Simulation summary

Q: What does rSCAN give for the (112̄0) facet of GaAlNP (P3m1) (8.9-Å-thick slab)?
A: The theoretical energy band gap is 0.85 eV.

Q: What does DFT (PBEsol) give for a freestanding sheet of SnZrTeSSe₂?
A: The theoretical energy band gap is 0.00 eV.